Relaxed structures from a DFT study of Al at the Σ9 (114)[1-10] symmetric tilt grain boundary in bcc W

They can include metastable forms and reference structures, such as a clean host or a free molecule. Learned potentials proposed many of the starting structures, and made any amorphous part.

A bicrystal and its third vector (AlW135), relaxed in r2SCAN:
136
Lattice="8.9633 0 0 0 9.507 0.0054 0 0.0147 26.0334" pbc="T T T"
W 3.361 2.423 0.056
W 7.842 2.415 0.053
W 1.12 7.168 0.055
W 5.601 7.168 0.055
W 1.121 4.503 0.337
W 5.601 4.503 0.337
W 3.361 9.26 0.326
W 7.843 9.259 0.342
W 1.12 1.888 1.448
W 5.601 1.888 1.448
W 3.361 6.639 1.448
W 7.842 6.64 1.447
W 3.361 4.044 2.12
W 7.842 4.042 2.116
W 1.121 8.795 2.116
W 5.601 8.795 2.116
W 3.361 1.347 2.862
W 7.842 1.348 2.86
W 1.121 6.102 2.865
W 5.601 6.102 2.865
W 1.119 3.481 3.603
W 5.602 3.481 3.603
W 3.361 8.235 3.602
W 7.842 8.233 3.602
W 1.121 0.819 4.365
W 5.601 0.819 4.365
W 3.361 5.573 4.368
W 7.842 5.573 4.365
W 3.361 2.945 5.094
W 7.842 2.942 5.092
W 1.121 7.696 5.094
W 5.6 7.696 5.094
W 3.361 0.305 5.842
W 7.842 0.304 5.839
W 1.12 5.057 5.846
W 5.602 5.057 5.846
W 1.122 2.42 6.595
W 5.6 2.42 6.595
W 3.361 7.172 6.597
W 7.842 7.172 6.594
W 7.842 4.529 7.338
W 1.12 9.286 7.344
W 5.601 9.286 7.344
W 3.361 4.529 7.354
W 3.361 1.9 8.077
W 7.842 1.903 8.077
W 1.121 6.648 8.084
W 5.601 6.648 8.084
W 1.123 4.02 8.825
W 5.598 4.02 8.825
W 3.361 8.775 8.818
W 7.842 8.772 8.805
W 1.119 1.354 9.581
W 5.603 1.354 9.581
W 3.361 6.107 9.596
W 7.842 6.111 9.584
W 7.842 3.5 10.329
W 1.118 8.247 10.344
W 5.604 8.247 10.344
W 3.361 3.474 10.371
W 3.361 0.793 11.017
W 7.842 0.783 11.002
W 1.123 5.535 11.046
W 5.599 5.535 11.046
W 1.115 2.939 11.733
W 5.607 2.939 11.733
W 3.361 7.734 11.731
W 7.842 7.726 11.711
Al 3.361 2.39 13.071
W 7.842 2.361 13.07
W 1.119 7.123 13.077
W 5.603 7.123 13.077
W 3.361 5.087 13.184
W 7.843 5.036 13.316
W 1.208 0.334 13.383
W 5.513 0.334 13.383
W 1.121 2.882 14.437
W 5.601 2.882 14.437
W 7.842 7.673 14.446
W 3.361 7.649 14.462
W 3.361 0.743 15.101
W 7.842 0.749 15.127
W 1.119 5.496 15.104
W 5.603 5.496 15.104
W 3.361 3.43 15.804
W 7.842 3.444 15.862
W 1.118 8.193 15.855
W 5.604 8.193 15.855
W 1.119 1.308 16.604
W 5.603 1.308 16.604
W 3.361 6.056 16.596
W 7.842 6.058 16.588
W 1.122 3.967 17.354
W 5.6 3.967 17.354
W 3.361 8.713 17.368
W 7.842 8.719 17.368
W 3.361 1.845 18.085
W 7.843 1.846 18.086
W 1.121 6.592 18.088
W 5.6 6.592 18.088
W 3.361 4.477 18.822
W 7.842 4.481 18.835
W 1.121 9.237 18.836
W 5.601 9.237 18.836
W 1.121 2.369 19.59
W 5.601 2.369 19.59
W 3.361 7.118 19.59
W 7.842 7.12 19.588
W 3.361 0.256 20.336
W 7.842 0.257 20.337
W 1.119 5.008 20.335
W 5.603 5.008 20.335
W 3.361 2.89 21.072
W 7.842 2.886 21.073
W 1.12 7.642 21.073
W 5.602 7.642 21.073
W 1.121 0.766 21.813
W 5.6 0.766 21.813
W 3.361 5.52 21.809
W 7.842 5.52 21.811
W 1.119 3.431 22.58
W 5.603 3.431 22.58
W 3.361 8.184 22.58
W 7.842 8.184 22.578
W 3.361 1.296 23.34
W 7.842 1.295 23.341
W 1.121 6.05 23.339
W 5.6 6.05 23.339
W 3.361 4.005 24.017
W 7.842 4.004 24.016
W 1.121 8.758 24.02
W 5.601 8.758 24.02
W 1.121 1.832 24.73
W 5.601 1.832 24.73
W 3.361 6.581 24.729
W 7.842 6.583 24.728

A bicrystal and its third vector (AlW67), relaxed in r2SCAN:
68
Lattice="6.7224 -4.7535 -0.0051 2.2408 4.7535 0.0034 -0.0048 0.0211 25.9752" pbc="T T T"
W 5.6 -2.337 0.05
W 3.363 2.416 0.056
W 7.841 -0.252 0.336
W 3.362 -0.249 0.334
W 1.12 1.889 1.447
W 5.602 1.885 1.448
W 1.121 -0.711 2.113
W 5.601 -0.712 2.114
W 5.602 -3.408 2.86
W 3.361 1.348 2.864
W 3.362 -1.273 3.6
W 7.843 -1.274 3.598
W 1.122 0.817 4.365
W 5.602 0.82 4.365
W 5.602 -1.813 5.089
W 3.361 2.942 5.094
W 3.361 0.302 5.845
W 7.844 0.302 5.845
W 3.36 -2.334 6.592
W 7.846 -2.336 6.59
W 1.122 -0.223 7.347
W 5.602 -0.223 7.334
W 5.601 -2.857 8.078
W 3.363 1.896 8.083
W 3.36 -0.731 8.817
W 7.846 -0.742 8.808
W 1.12 1.345 9.592
W 5.605 1.351 9.582
W 5.604 -1.255 10.317
W 3.362 3.47 10.356
W 7.849 0.781 11.019
W 3.361 0.791 11.056
W 3.366 -1.79 11.713
W 7.839 -1.802 11.717
W 5.596 -2.366 13.046
Al 3.359 2.445 13.048
W 1.207 0.392 13.207
W 5.516 0.358 13.322
W 3.355 -1.859 14.394
W 7.833 -1.845 14.389
W 3.355 0.759 15.028
W 7.837 0.756 15.064
W 5.594 -1.298 15.807
W 3.353 3.441 15.751
W 1.111 1.318 16.542
W 5.595 1.313 16.549
W 3.35 -0.778 17.301
W 7.837 -0.781 17.303
W 5.594 -2.901 18.026
W 3.354 1.853 18.03
W 1.113 -0.261 18.761
W 5.593 -0.261 18.776
W 1.114 2.38 19.534
W 5.591 2.38 19.535
W 3.353 0.267 20.276
W 7.834 0.267 20.277
W 5.593 -1.855 21.008
W 3.352 2.9 21.015
W 1.112 0.777 21.752
W 5.593 0.778 21.754
W 3.353 -1.311 22.518
W 7.833 -1.311 22.517
W 5.594 -3.447 23.28
W 3.352 1.309 23.28
W 1.111 -0.736 23.956
W 5.593 -0.737 23.954
W 1.111 1.843 24.672
W 5.592 1.842 24.671

A bicrystal and its third vector (AlW33), relaxed in r2SCAN:
34
Lattice="4.4816 0 0 -2.2408 4.7535 0.0065 0 0.0355 25.8452" pbc="T T T"
W -1.121 2.418 0.057
W 1.119 4.502 0.344
W 1.12 1.885 1.45
W -1.121 4.039 2.122
W 3.361 1.344 2.864
W 1.12 3.476 3.606
W 1.12 0.813 4.367
W -1.121 2.935 5.096
W 3.36 0.298 5.844
W 1.12 2.415 6.594
W -1.121 4.526 7.352
W 3.36 1.89 8.09
W 1.119 4.012 8.813
W 1.119 1.332 9.585
W -1.121 3.468 10.33
W 3.36 0.791 11.067
W 1.119 2.968 11.697
W 1.119 0.477 13.032
Al -1.121 2.51 12.995
W 1.12 2.955 14.294
W 3.36 0.788 14.921
W -1.121 3.464 15.66
W 1.119 1.329 16.415
W 1.119 4.005 17.184
W 3.36 1.882 17.902
W -1.121 4.52 18.641
W 1.119 2.408 19.405
W 3.36 0.294 20.151
W -1.121 2.926 20.887
W 1.12 0.804 21.625
W 1.12 3.47 22.393
W 3.36 1.336 23.157
W -1.121 4.046 23.829
W 1.12 1.872 24.545
